Calculated properties

With r2SCAN, we obtain for Ga₂Ir₂Sr (space group I4/mmm) a calculated density of 10.61 g/cm³, a crystal binding energy relative to isolated atoms of 4.99 eV atom⁻¹ and a density of states at the Fermi level of 0.182 per eV per atom.
With r2SCAN, we obtain for Ga₂O₁₁Si₄ (space group P-1) a calculated density of 3.72 g/cm³ and a crystal binding energy relative to isolated atoms of 5.94 eV atom⁻¹.
Calculations on Sc₂SeTe (space group P-6m2) with optB86b-vdW yield a calculated density of 5.43 g/cm³, a decomposition energy ΔE_d (compound minus competing phases) of 74 meV atom⁻¹ and a density of states at the Fermi level of 0.69 per eV per atom.
Calculations on rubidium tetrafluoroaluminate (space group P4/mbm) with r2SCAN yield a calculated density of 3.81 g/cm³, a decomposition energy ΔE_d (compound minus competing phases) of -19 meV atom⁻¹ and a crystal binding energy relative to isolated atoms of 4.96 eV atom⁻¹.
Calculations on As₂Be₂Te (space group P222₁) with r2SCAN yield a calculated density of 4.59 g/cm³, a decomposition energy ΔE_d (compound minus competing phases) of 111 meV atom⁻¹ and a crystal binding energy relative to isolated atoms of 3.34 eV atom⁻¹.
Calculations on Li₂MoN₄Th (space group I-42m) with r2SCAN yield a calculated density of 6.82 g/cm³ and a crystal binding energy relative to isolated atoms of 5.33 eV atom⁻¹.
With r2SCAN+rVV10, we obtain for Bi₂CuLa (space group I4/mmm) a calculated density of 9.76 g/cm³, a decomposition energy ΔE_d (compound minus competing phases) of 16 meV atom⁻¹, a crystal binding energy relative to isolated atoms of 4.01 eV atom⁻¹ and a density of states at the Fermi level of 0.27 per eV per atom.
Calculations on monoclinic arsenic tritelluride with r2SCAN+D4 yield a calculated density of 5.98 g/cm³ and a decomposition energy ΔE_d (compound minus competing phases) of -3 meV atom⁻¹. Measurements on it find a density of 6.25 g/cm³ (monoclinic).
With r2SCAN, we obtain for Mg₃Pb (space group Pm-3m) a calculated density of 5.04 g/cm³, a decomposition energy ΔE_d (compound minus competing phases) of 36 meV atom⁻¹, a crystal binding energy relative to isolated atoms of 2.08 eV atom⁻¹ and a density of states at the Fermi level of 0.38 per eV per atom.
Calculations on BaH₂N₂Ra (space group I4₁md) with r2SCAN yield a calculated density of 5.94 g/cm³, a decomposition energy ΔE_d (compound minus competing phases) of 3 meV atom⁻¹ and a crystal binding energy relative to isolated atoms of 3.63 eV atom⁻¹.
With r2SCAN, we obtain for SnTl₂ (space group I4/mmm) a calculated density of 9.85 g/cm³, a crystal binding energy relative to isolated atoms of 2.40 eV atom⁻¹ and a density of states at the Fermi level of 0.486 per eV per atom.
With r2SCAN, we obtain for C₄Lu₂RhSc (space group Immm) a calculated density of 9.09 g/cm³, a decomposition energy ΔE_d (compound minus competing phases) of 39 meV atom⁻¹, a crystal binding energy relative to isolated atoms of 6.62 eV atom⁻¹ and a density of states at the Fermi level of 0.29 per eV per atom.